First-principles data

HSE gives oxygen-site chlorine (Cl_O) in tungsten trioxide in No. 14 (4e site, 2-fold W coordination, ⟨d⟩ = 1.97 Å) a distance from the Cl atom to its nearest neighbour, W (charge +1) of 2.36 Å and a displacement of the Cl atom from the lattice site (charge +1) of 0.63 Å.